## hexagonal K2AlNbO5 [P-6m2]
DFT (PBEsol) results
computed band gap: 2.77 eV